[DFT (r2SCAN)] K2BiAsSnS6 (P3): average volume per atom = 27.1 Å³/atom
[DFT (PBE)] rhombohedral ScBiAl2O6 (R3, no. 146), -1.6% axial strain in the [1-100] direction: ⟨ε⊥⟩ = 0.478 %
[MACE-MPA-0 (machine-learned potential)] NbW2Mo (Pm), at 2 GPa: average volume per atom = 16.3 Å³/atom
[DFT (r2SCAN)] monoclinic CuCrO2 (C2/m, no. 12): magnetization M = 0.00 μB per atom
[DFT (PBEsol)] monoclinic BiSc3N4 (C2/m, no. 12): lowest optical phonon frequency at Γ (imaginary shown as negative) = 99.48 cm-1
[PBE+D2] Sb2STe2, freestanding sheet, +2.25% in-plane biaxial strain: strain energy per atom = 8.245 meV per atom, avg. in-plane σ2D (tension > 0) = 1.904 N/m
[r2SCAN+rVV10] orthorhombic MgCuP (Pnma, no. 62), under biaxial strain of -1% in the (100) plane (remark: doubtful: the gap is so narrow that the bands may be crossed or inverted): calculated energy gap = 0.13 eV
[DFT (PBEsol)] monoclinic ScNbO4 (P2_1, no. 4): Hill shear modulus = 92.75 GPa, isotropic Young's modulus in the Voigt–Reuss–Hill (VRH) scheme = 240.7 GPa, ν_VRH = 0.297, longitudinal wave speed cL in a polycrystal = 7.872 km s⁻¹, shear sound speed (polycrystalline) = 4.227 km s⁻¹
[DFT (PBEsol)] orthorhombic TiFeO3 (Cmcm, no. 63): density of electronic states g(E) within roughly 0.2 eV on either side of the Fermi level = 0.418 states/eV per atom, spin polarization near EF = -99.61 %, maximum local spin moment = 3.601 Bohr magnetons, total energy with respect to the Pnma structure = 29.04 meV per atom; vs measured: TiFeO3 (R-3): ordered moment 4 μB (for Fe, approximate, neutron diffraction)
[PET-MAD-S 1.6 (machine-learned potential)] orthorhombic Hg4Te3S (Cmmm, no. 65): lowest optical phonon frequency at Γ (imaginary shown as negative) = -39.49 cm-1
[PET-OMAD-S+D3(BJ) (machine-learned potential)] hexagonal Al2SeS (P-6m2, no. 187), under biaxial strain of -1.5% in the (0001) plane: strain energy per atom = 3.716 meV per atom, avg. in-plane stress (+ = tension) = -1.882 GPa
[r2SCAN+rVV10] tetragonal CdSnS2 (P4mm, no. 99): lattice parameter a = 4.998 Å, c = 3.915 Å, density = 5.013 g/cm³, average nearest-neighbour interatomic distance = 2.621 Å